Calculated properties

| Formula | System | Functional | Remark | Gibbs energy of reaction at 25 °C [kJ/mol] |
|---|---|---|---|---|
| formation of SiH3(OH) and SiCl(OH)3 from HCl and Si(OH)3(OSiH3) in aqueous solution | 1 mol dm⁻³ in pure water, undissociated forms, no explicit solvent | DLPNO-CCSD(T)/CBS//B3LYP-D4 plus ωB97M-V/SMD solvation | checked against only a few measurements | 17.4 |
| reaction H3PO4 + Si(OH)2(OSiH3)2 → Si(OH)2(OSiH3)(OP(O)(OH)2) + SiH3(OH) in aqueous solution | 1 mol dm⁻³ in pure water, undissociated forms, no explicit solvent | DLPNO-CCSD(T)/CBS//B3LYP-D4 plus ωB97M-V/SMD solvation | checked against only a few measurements | 15.6 |